We ran r2SCAN on Ti3B2O [#12] and found that its B-site bond length averaged over the 6 nearest neighbours is 2.215 Å.

We ran r2SCAN on TlPtBiO6 [#149] (+1.6% biaxial strain in the (10-10) plane) and found that its mean atomic volume is 13.5 A^3/atom.

When BaAlGeF [#129] is calculated with r2SCAN, the cell parameter a is 4.223 Å, the unit-cell parameter c is 9.885 Å, the ρ_calc is 4.823 g cm⁻³ and the average distance from each atom to its closest neighbor is 2.618 Å.

When MnTiSb2 [P-3m1] is calculated with HSE12, the bulk modulus B0 is 68 GPa.

When Nb4Cu3Rh [#47] is calculated with PET-OMat-S (machine-learned potential), the lowest optical-branch frequency at the BZ center (negative for an imaginary mode) is 90.68 cm-1.

When Zn2Hg2SSe3 [#156] is calculated with LDA, the ΔHf is -0.44 eV/atom.

When CoCu11 [#12] (+4.5% biaxial strain in the (010) plane) is calculated with SevenNet-0 (machine-learned potential), the elastic strain energy is 26.61 meV atom⁻¹ and the average in-plane stress (σxx + σyy)/2 (tensile > 0) is 8.023 GPa.

When Nb3Mn5Co3Zn [#156] is calculated with PBEsol, the net spin moment is 0.09 μ_B/atom.

When HfZrTi2Si8 [#6] is calculated with SevenNet-l3i5 (machine-learned potential), the ΔHf is -0.58 eV/atom.

We ran sX-LDA on BaMgYTaO6 [#216] and found that its calculated energy gap is 4.32 eV.

We ran PBEsol on CaCr2O5 [P21/m] (remark: not the ground state) and found that its Ca-site bond length averaged over the 8 nearest neighbours is 2.454 Å.

When Au8Zn2Sn [C2/m] is calculated with HSE06, the D(E) averaged from about 0.4 eV below to about 0.4 eV above EF is 0.232 states/eV per atom.

When BeMgGe2P4 [I-4] is calculated with PET-OMAD-S (machine-learned potential), the ΔHf is -0.24 eV/atom.

We ran r2SCAN on Co2NiAl5 [#107] (-2.4% uniaxial strain along [100]) and found that its D(E) averaged from about 0.2 eV below to about 0.2 eV above EF is 0.539 states/eV per atom, its elastic strain energy is 1.865 meV atom⁻¹ and its uniaxial stress (+ tensile, − compressive) is -1.941 GPa.

We ran HSE06 on Sc3Y2Al2N7 [R3m] and found that its calculated smallest direct gap is 1.988 eV.

When Al5SiTe4 [#87] (on the lattice of Sc5SiTe4) is calculated with r²SCAN+SOC, the D(E) averaged from about 0.2 eV below to about 0.2 eV above EF is 0.283 states/eV per atom.

When Cu9In4 [#215] (at 10 GPa) is calculated with OFR2, the D(E) averaged from about 0.4 eV below to about 0.4 eV above EF is 0.178 states/eV per atom.

When VAl4 [#229] is calculated with LDA, the net spin moment is 0.17 μ_B/atom.

We ran HSEsol on Ag2CoSnS4 [#82] (+1% biaxial strain in the (001) plane) and found that its net spin moment is 0.00 μ_B/atom.

When Be2BO3H [#167] (+3% biaxial strain in the (0001) plane, other dimensions held) is calculated with r2SCAN, the electron band mass is 1.42 m0.

When LaMoN3 [P21/m] (+1% biaxial strain in the (001) plane) is calculated with r2SCAN, the mean atomic volume is 17.0 A^3/atom.

When Pb2CdS2Se [Imm2] (+2.25% shear strain between [001] and [100]) is calculated with PBEsol, the electron band mass is 0.17 m0.

We ran rev-vdW-DF2 on MnPtO4 [C2/m] and found that its mean atomic volume is 11.3 A^3/atom.

When Ba2VO3 [#12] is calculated with PET-OMat-S (machine-learned potential), the mean atomic volume is 17.4 A^3/atom.